First-principles data

When NaLaScNbO6 in C2/m is calculated with r²SCAN, the Nb–O nearest-neighbor distance is 1.88 Å, the Sc–O nearest-neighbor distance is 2.08 Å, the La–O nearest-neighbor distance is 2.47 Å and the Na–O nearest-neighbor distance is 2.53 Å.

We ran r²SCAN+rVV10 on Pu3TeCl7 in P3m1 and found that its Pu–Cl nearest-neighbor distance is 2.72 Å and its Pu–Te nearest-neighbor distance is 3.04 Å.